First-principles data

formula & system & theory & remark & net s spin on the atom (in its PAW sphere) [electrons] & net p spin on the atom (in its PAW sphere) [electrons] & net d spin on the atom (in its PAW sphere) [electrons] \\
\hline
amorphous InGaZnO4 & In atom (neighbours O at 2.14, 2.14, 2.15, 2.17 and 2.25 Å; nearest metal In at 3.19 Å; 4.31 Å from the defect) at an O vacancy holding one H (charge 0; as H on metal; the missing O was bonded to 1 In, 1 Ga and 1 Zn; nearest metals Ga at 1.8 Å, In at 2.0 Å, Zn at 2.5 Å, Zn at 2.8 Å and Ga at 3.6 Å) & HSE06 on r2SCAN geometries & a learned potential made the glass; it may ionize in a larger cell; this form is never the stable one in HSE06 & 0.003 & 0.001 & 0.000 \\